DFT results

Task: estimate the r2SCAN+rVV10 result for orthorhombic C9H7FN2O (P212121).
Answer: number of 2p electrons per nitrogen atom in filled states 3.4, centroid of the occupied N 2p PDOS (E_VBM = 0) -5.52 eV, number of 2p electrons per fluorine atom in filled states 5.3 and centroid of the occupied F 2p PDOS (E_VBM = 0) -6.56 eV

Task: estimate the r2SCAN+rVV10 result for hexagonal Rb6ZnTe4 (P63mc).
Answer: number of 5p electrons per tellurium atom in filled states 5.3 and centroid of the occupied Te 5p PDOS (E_VBM = 0) -0.76 eV

Q: What does r2SCAN give for monoclinic EuAu2(SO4)4 (C2/m)?
A: The number of 5d electrons per europium atom in filled states is 0.9, the barycentre of the filled part of the Eu 5d band referenced to the Fermi energy is -6.56 eV, the number of 4f electrons per europium atom in filled states is 6.5, the barycentre of the filled part of the Eu 4f band referenced to the Fermi energy is -0.82 eV, the number of 5d electrons per gold atom in filled states is 9.0 and the barycentre of the filled part of the Au 5d band referenced to the Fermi energy is -4.73 eV.

Q: What does r2SCAN give for monoclinic Ti3Co2Pd2As4 (Pm)?
A: The number of 3d electrons per titanium atom in filled states is 2.9, the barycentre of the filled part of the Ti 3d band referenced to the Fermi energy is -2.14 eV, the number of 3d electrons per cobalt atom in filled states is 7.9, the barycentre of the filled part of the Co 3d band referenced to the Fermi energy is -2.05 eV, the number of 4d electrons per palladium atom in filled states is 9.2 and the barycentre of the filled part of the Pd 4d band referenced to the Fermi energy is -3.70 eV.

Task: estimate the r2SCAN result for La3In4Ge (I4/mcm).
Answer: number of 5d electrons per lanthanum atom in filled states 2.2, barycentre of the filled part of the La 5d band referenced to the Fermi energy -1.63 eV, number of 4f electrons per lanthanum atom in filled states 0.1, barycentre of the filled part of the La 4f band referenced to the Fermi energy -1.00 eV, number of 5s electrons per indium atom in filled states 1.1 and barycentre of the filled part of the In 5s band referenced to the Fermi energy -5.20 eV

Q: What does r2SCAN give for tetragonal manganese(II) borohydride (P-4n2)?
A: The number of 3d electrons per manganese atom in filled states is 5.3, the centroid of the occupied Mn 3d PDOS (E_VBM = 0) is -1.58 eV, the number of 2p electrons per boron atom in filled states is 2.8, the centroid of the occupied B 2p PDOS (E_VBM = 0) is -2.55 eV, the number of 1s electrons per hydrogen atom in filled states is 1.0 and the centroid of the occupied H 1s PDOS (E_VBM = 0) is -3.81 eV.

Q: What does r2SCAN give for Sc3Sn (P63/mmc)?
A: The number of 3d electrons per scandium atom in filled states is 1.9, the barycentre of the filled part of the Sc 3d band referenced to the Fermi energy is -1.42 eV, the number of 5s electrons per tin atom in filled states is 1.4, the barycentre of the filled part of the Sn 5s band referenced to the Fermi energy is -8.10 eV, the number of 5p electrons per tin atom in filled states is 3.5 and the barycentre of the filled part of the Sn 5p band referenced to the Fermi energy is -2.81 eV.

Task: estimate the r2SCAN+rVV10 result for Sn3Te2Se (P-3m1).
Answer: number of 5s electrons per tin atom in filled states 1.9, barycentre of the filled part of the Sn 5s band referenced to the Fermi energy -6.74 eV, number of 5p electrons per tin atom in filled states 1.9, number of 5s electrons per tellurium atom in filled states 1.8, barycentre of the filled part of the Te 5s band referenced to the Fermi energy -11.97 eV and number of 5p electrons per tellurium atom in filled states 4.3

Q: What does r2SCAN give for tetragonal MgNiBN (P4/nmm)?
A: The number of 3d electrons per nickel atom in filled states is 8.8, the barycentre of the filled part of the Ni 3d band referenced to the Fermi energy is -2.61 eV, the number of 2p electrons per boron atom in filled states is 2.3, the barycentre of the filled part of the B 2p band referenced to the Fermi energy is -5.43 eV, the number of 2p electrons per nitrogen atom in filled states is 4.6 and the barycentre of the filled part of the N 2p band referenced to the Fermi energy is -4.56 eV.

Q: What does r2SCAN give for trigonal CaCeCu2Ge2 (P-3m1)?
A: The number of 4s electrons per germanium atom in filled states is 1.5, the barycentre of the filled part of the Ge 4s band referenced to the Fermi energy is -8.51 eV, the number of 4p electrons per germanium atom in filled states is 3.5 and the barycentre of the filled part of the Ge 4p band referenced to the Fermi energy is -2.18 eV.

Task: estimate the r2SCAN result for Cs2ZrGe3O9 (P63/m).
Answer: number of 4p electrons per germanium atom in filled states 1.0, centroid of the occupied Ge 4p PDOS (E_VBM = 0) -3.77 eV, number of 2p electrons per oxygen atom in filled states 5.0 and centroid of the occupied O 2p PDOS (E_VBM = 0) -1.86 eV

Q: What does r2SCAN give for BaPd2Ge2 (Cmcm)?
A: The number of 4p electrons per germanium atom in filled states is 3.0 and the barycentre of the filled part of the Ge 4p band referenced to the Fermi energy is -2.83 eV.

Q: What does r2SCAN give for tetragonal RhGe2 (I4/mcm)?
A: The number of 4d electrons per rhodium atom in filled states is 8.3, the barycentre of the filled part of the Rh 4d band referenced to the Fermi energy is -3.27 eV, the number of 4s electrons per germanium atom in filled states is 1.5, the barycentre of the filled part of the Ge 4s band referenced to the Fermi energy is -8.67 eV, the number of 4p electrons per germanium atom in filled states is 2.5 and the barycentre of the filled part of the Ge 4p band referenced to the Fermi energy is -4.15 eV.

Q: What does r2SCAN give for rhombohedral Y2Zn2Te (R-3m)?
A: The number of 5p electrons per tellurium atom in filled states is 4.6 and the barycentre of the filled part of the Te 5p band referenced to the Fermi energy is -3.82 eV.

Task: estimate the r2SCAN result for orthorhombic Zr3RhGa3 (Cmcm).
Answer: number of 4p electrons per gallium atom in filled states 2.4 and barycentre of the filled part of the Ga 4p band referenced to the Fermi energy -2.75 eV

Task: estimate the r2SCAN result for tetragonal Y3In4Ge (I4/mcm).
Answer: number of 4s electrons per germanium atom in filled states 1.4, barycentre of the filled part of the Ge 4s band referenced to the Fermi energy -8.09 eV, number of 4p electrons per germanium atom in filled states 2.8 and barycentre of the filled part of the Ge 4p band referenced to the Fermi energy -1.84 eV

Task: estimate the r2SCAN result for TaMoIr2 (P4/mmm).
Answer: number of 5d electrons per tantalum atom in filled states 3.9, barycentre of the filled part of the Ta 5d band referenced to the Fermi energy -2.95 eV, number of 4d electrons per molybdenum atom in filled states 5.2, barycentre of the filled part of the Mo 4d band referenced to the Fermi energy -2.70 eV, number of 5d electrons per iridium atom in filled states 7.9 and barycentre of the filled part of the Ir 5d band referenced to the Fermi energy -3.33 eV

Q: What does r2SCAN give for tetragonal MgMnIr2 (P4/mmm)?
A: The number of 3d electrons per manganese atom in filled states is 5.5, the barycentre of the filled part of the Mn 3d band referenced to the Fermi energy is -2.88 eV, the number of 5d electrons per iridium atom in filled states is 8.3 and the barycentre of the filled part of the Ir 5d band referenced to the Fermi energy is -2.77 eV.

Q: What does r2SCAN+rVV10 give for monoclinic LiTl3U2Se6 (C2/m)?
A: The number of 4p electrons per selenium atom in filled states is 4.5 and the barycentre of the filled part of the Se 4p band referenced to the Fermi energy is -2.79 eV.

Q: What does r2SCAN give for La6Ir2C (P21/c)?
A: The number of 2p electrons per carbon atom in filled states is 3.1 and the barycentre of the filled part of the C 2p band referenced to the Fermi energy is -1.90 eV.

Task: estimate the r2SCAN+rVV10 result for SrThAs2 (R-3m).
Answer: number of 6d electrons per thorium atom in filled states 2.4, number of 5f electrons per thorium atom in filled states 0.5, centroid of the occupied Th 5f PDOS (E_VBM = 0) -0.90 eV, number of 4s electrons per arsenic atom in filled states 1.6, centroid of the occupied As 4s PDOS (E_VBM = 0) -9.41 eV and number of 4p electrons per arsenic atom in filled states 4.2

Q: What does r2SCAN give for Cu13TiSb3S16 (P-43n)?
A: The number of 5p electrons per antimony atom in filled states is 2.5, the number of 3p electrons per sulfur atom in filled states is 4.8 and the centroid of the occupied S 3p PDOS (E_VBM = 0) is -4.32 eV.

Task: estimate the r2SCAN result for tetragonal ordered Cd0.5Zn0.5O (I-42d).
Answer: number of 4d electrons per cadmium atom in filled states 9.9, centroid of the occupied Cd 4d PDOS (E_VBM = 0) -6.94 eV, number of 3d electrons per zinc atom in filled states 9.9, centroid of the occupied Zn 3d PDOS (E_VBM = 0) -4.46 eV, number of 2p electrons per oxygen atom in filled states 5.4 and centroid of the occupied O 2p PDOS (E_VBM = 0) -2.58 eV

Task: estimate the r2SCAN result for tetragonal LaPd2Ge2 (I4/mmm).
Answer: number of 4s electrons per germanium atom in filled states 1.4, barycentre of the filled part of the Ge 4s band referenced to the Fermi energy -8.94 eV, number of 4p electrons per germanium atom in filled states 2.8 and barycentre of the filled part of the Ge 4p band referenced to the Fermi energy -3.08 eV